Simulation summary

## ZrIrPtZn intermetallic (I4̄m2), Zr-site Nb, 1 in 8
r2SCAN results
a-axis lattice constant: 4.117 Å
c lattice constant: 7.461 Å
average distance from the dopant site to its 12 nearest neighbors: 2.789 Å
per-atom volume change ΔV/V0: -0.670 %